{"compound": "the reaction HCHO* → HCO* + H* on Rh(111) precovered with 3.0 CH2CHCH2 per nm²", "system": "1.01 nm² cell", "method": "rev-vdW-DF2", "remark": "this method missed its lab check on clean surfaces' barriers", "transition-state energy relative to the adsorbed reactant [eV]": 0.09, "reverse activation energy relative to the separately adsorbed products [eV]": 0.66, "transition-state destabilisation relative to the clean surface, both energies referenced to the gas (positive = less stable) [eV]": -0.03}
{"compound": "an O vacancy near the interface of SiO2 on Si(110)", "system": "5.0 Å into the amorphous SiO2 from interface 1, total charge 0, reaction: Si-Si + a free H atom → Si• + H-Si, or a bridge of H", "method": "HSE06", "remark": "one path at one site in one model; not checked against measurements", "initial-state energy relative to the neutral site and a free H atom [eV]": 0.13, "relative energy of the transition state, referenced to the neutral site plus a free H atom [eV]": 1.26, "final-state energy vs. neutral site plus a gas-phase H atom [eV]": -1.34}